Calculated properties

MnGaSn (space group I4/mmm, #139), (001) surface plane, film thickness 18.3 Å by PBEsol → DOS near EF (about ±0.2 eV) 0.667 states/eV per atom, spin polarisation in the vicinity of the Fermi level 15.88 %, highest spin magnetic moment among all atomic sites 2.301 μB
MgZr2Mo (space group P4/mmm, #123), (110) surface plane, film thickness 7.2 Å by PBEsol → DOS near EF (about ±0.2 eV) 1.126 states/eV per atom
CeCoGe3 (space group I4mm, #107) by HSE06 → DOS near EF (about ±0.2 eV) 0.440 states/eV per atom
Mg3La4Y (space group P4/mmm, #123), (110) surface plane, film thickness 10.9 Å by vdW-DF-cx → DOS near EF (about ±0.2 eV) 1.290 states/eV per atom
CoNi2Al2, (001) film, around 7 Å in thickness, indices relative to the ordered structure's axes by r²SCAN → DOS near EF (about ±0.2 eV) 0.672 states/eV per atom
Hf2CoAu (space group P2_1/m, #11), (010) surface plane, film thickness 8.3 Å by rMS-RPBEl → DOS near EF (about ±0.2 eV) 0.769 states/eV per atom
MnGaGe (space group I4/mmm, #139), (001) surface plane, film thickness 17.2 Å by r²SCAN → DOS near EF (about ±0.2 eV) 0.456 states/eV per atom, spin polarisation in the vicinity of the Fermi level -18.72 %, highest spin magnetic moment among all atomic sites 3.594 μB
W2P3 (space group C2/m, #12), (100) surface plane, film thickness 10.4 Å by HSE06 → DOS near EF (about ±0.2 eV) 0.269 states/eV per atom
LaZnAl (space group Pnma, #62), (010) surface plane, film thickness 9.3 Å by HISS → DOS near EF (about ±0.2 eV) 0.416 states/eV per atom
Hf5RuRh4, (110) film, thickness: approx. 9 Å by r²SCAN → DOS near EF (about ±0.2 eV) 0.524 states/eV per atom
Zr4In2N (space group I4_1/amd, #141), (001) surface plane, film thickness 13.8 Å by HISS → DOS near EF (about ±0.2 eV) 0.560 states/eV per atom
SrMgGa4 (space group P-6m2), (11-20) surface, 11.0 Å film by HSE06 → DOS near EF (about ±0.2 eV) 0.382 states/eV per atom